DFT results

With PBEsol, we obtain for the band of the bend of OH bonded to Ga (one mode per cell) at the reacting site after the step O-SiH2(NHtBu)* + H2O → O-SiH2(OH)* + tBuNH2 (earlier: SiH2(NHtBu)2 binds at O-H and loses NHtBu as tBuNH2) on a-InGaZnO4 (6.9 OH/nm²) (1.2 nm² cell) (remark: not checked against measurements; one small patch, and a learned potential made the glass; the product may have lower forms) an infrared intensity per cell for polarization perpendicular to the surface of 8.4 km/mol.

With HISS, we obtain for interstitial O near the interface of HfO2/SiO2 on Si(110) (2.3 Å into the amorphous HfO2 from interface 3, the second interface of SiO2 with HfO2, bonded to 3 Hf + 1 O at charge 0, bonded to 2 Hf at charge -2) (remark: one site in one model; one charge is only metastable; not converged with the cell's size; the same calculation in HSE06 missed its lab check) a trap energy E_T − E_V for the 0/-2 transition, referenced to the Si valence band of -0.42 eV.

Calculations on an O atom (bonded to 1 In and 2 Ga; to 2 In and 2 Ga without the defect; 2.84 Å from the defect) at interstitial H (charge -1; as a hydroxyl; nearest metals Ga at 2.4 Å, Ga at 2.5 Å, In at 2.5 Å, Ga at 3.3 Å and Ga at 3.5 Å) in amorphous oxide with a metal composition of In:Ga:Zn = 1:4:1 with LAK on r²SCAN geometries (remark: such values missed their lab check; a learned potential made the glass; the structure isn't a minimum in HSE06; metals trap two of the electrons, and in HSE06 such forms are almost never as stable as charge +1; includes a lasting rearrangement of the glass) yield a ¹⁷O quadrupole coupling constant (C_Q) of 5.79 MHz.

Calculations on Ti(NMe2)4 adsorbed on bare θ-TaN(0001), ending in Ta (coverage 1.12 per nm², reacted: split into TiC8H23N4 (on Ta) and H (on Ta), 2 C-H bonds opened and 1 Ti-H bond formed) with r²SCAN+rVV10 (remark: this method missed its lab check; the surface is metastable, as it has a lower form; other products may be lower) yield an adsorption energy with surface reaction, referenced to the gas-phase molecule (exothermic negative) of -6.30 eV.